Computed values

GGA-PBEsol run on Hf3Cr2C2N3 (space group R3m) finished: density of states within about 0.2 eV of the Fermi energy = 0.467 states/eV per atom, spin polarisation in the vicinity of the Fermi level = 46.47 %, largest local magnetic moment (spin contribution) = 1.722 μ_B